DFT results

When interstitial Ag in TaSi2 (space group P6222) is calculated with r2SCAN, the Bader charge on Ag is -1.71 e, the magnetic moment on the Ag atom is 0.0 μB, the defect relaxation volume is 25.9 Å3, the closest Ag-Si contact is 2.25 angstrom and the closest Ag-Ta contact is 2.73 angstrom.
We ran RPBE-D3//r2SCAN+rVV10 on N₂ on hydroxylated α-Al₂O₃(0001) with 15.3 bridging OH per nm² (coverage 0.73 per nm², intact) (remark: not checked against measurements) and found that its ΔE_ads (negative means binding) is -0.17 eV.